GeBi₃SbTe₇ (P3m1, trigonal), neutral Sb on the Bi site (site 3 of 3), 36-atom cell, μ_i = μ_i(pure element)
functional: DFT (LDA)
remark: doubtful: it includes the strain energy of another functional's geometry
formation enthalpy: 0.3 eV